Na2H6N4C4O5F (space group Cm), close pair / LDA (remark: doubtful: it includes the strain energy of another functional's geometry) / interaction energy of the pair (negative for attraction): -1.496 eV